Calculated properties

## Ge2 La5 Lu1 (Amm2, #38)
r²SCAN results
net moment: 0.00 μB per atom

## K1 Mo1 Nb1 O6 (Pmn2_1, #31)
r²SCAN results
net moment: 0.00 μB per atom

## In4 Sn1 (P3m1, #156)
r2SCAN+rVV10 results
net moment: 0.00 μB per atom

## Ge1 Se2 Sn1 (P4/mmm, #123)
r2SCAN+rVV10 results
net moment: 0.00 μB per atom

## Ca1 Ga1 (Cmcm, #63)
r²SCAN results
net moment: 0.00 μB per atom

## distorted antiperovskite Ca3AsN
HSE results
net moment: 0.00 μB per atom

## Al1 Mg2 Sc1 (P4/mmm, #123)
r²SCAN results
net moment: 0.00 μB per atom

## Cl2 Na5 P1 S4 (Amm2, #38)
r2SCAN+rVV10 results
net moment: 0.00 μB per atom

## Ba2 H6 Mg1 Pd1 (Fm-3m, #225)
HSE results
net moment: 0.00 μB per atom

## Bi2 Pt2 Rh1 Te2 (R3m, #160)
r2SCAN+rVV10 results
net moment: 0.00 μB per atom

## F15 Li12 Sc1 (C2/m, #12)
r²SCAN results
net moment: 0.00 μB per atom

## Ag1 Ca1 Mg1 (Pnma, #62)
r²SCAN results
net moment: 0.00 μB per atom

## Sb1 Se2 Te1 Y3 (P4/mmm, #123)
r2SCAN+rVV10 results
net moment: 0.00 μB per atom

## Ge2 Hf3 (P4/mbm, #127)
r²SCAN results
net moment: 0.00 μB per atom

## Cl1 F2 K1 Sn1 (P2_1/m, #11)
r2SCAN+rVV10 results
net moment: 0.00 μB per atom

## YCu2Be2Al (Cmmm)
GGA-PBEsol results
net moment: 0.00 μB per atom

## AgHg3Te3I (Cm)
HSE06+D3 results
net moment: 0.00 μB per atom

## Ge5 I2 Te4 (C2, #5)
vdW-DF-cx results
net moment: 0.00 μB per atom

## Be1 Os2 (I4/mmm, #139)
r²SCAN results
net moment: 0.00 μB per atom

## P2 Rb1 Ru2 (I4/mmm, #139)
r2SCAN+rVV10 results
net moment: 0.00 μB per atom

## Au1 Ba2 H2 (I4/mmm, #139)
r²SCAN results
net moment: 0.00 μB per atom

## F12 H6 K3 Rh1 (R-3, #148)
r2SCAN+rVV10 results
net moment: 0.00 μB per atom

## sodium zinc pyrophosphate (P4_2/mnm, #136)
r²SCAN results
net moment: 0.00 μB per atom

## TmAg2AsS4 (C2)
r2SCAN+rVV10 results
remark: 4f moments left out
net moment: 0.00 μB per atom